Calculated properties

compound, space group, theory, result
Ag₃TeS₃Br, R3m, r²SCAN + SOC, valence spin splitting 0.00 meV; valence spin splitting coefficient α 0.05 eV Å; conduction spin splitting 10 meV; conduction spin splitting coefficient α 0.30 eV Å
TaCsS₃, P6₃mc, r²SCAN + SOC, valence spin splitting 0.00 meV; conduction spin splitting 13 meV; conduction spin splitting coefficient α 0.16 eV Å
MgB2S4, P21/c, r²SCAN + SOC, valence spin splitting 0.00 meV; valence spin splitting coefficient α 0.00 eV Å; conduction spin splitting 0.00 meV; conduction spin splitting coefficient α 0.00 eV Å
Hg₂MgS₃, Cmc2₁, r²SCAN + SOC, valence spin splitting 0.00 meV; valence spin splitting coefficient α 0.05 eV Å; conduction spin splitting 0.00 meV; conduction spin splitting coefficient α 0.05 eV Å